Computed values

At the PBE0-D3(BJ)//ωB97X-D3(BJ) level, gaseous RhClBr2⁻ (quartet, anion of: dibromochlororhodium) (remark: a ground state's spin is unsure) shows an electronic energy difference E(doublet) − E(quartet) of 0.12 eV. At the B2GP-PLYP-D3(BJ)//ωB97X-D3(BJ) level, gaseous TaClBr (name: bromochlorotantalum) (remark: the doublet is spin-contaminated, so the true gap may differ much; a ground state's spin is unsure) shows an electronic energy difference E(doublet) − E(quartet) of 0.14 eV.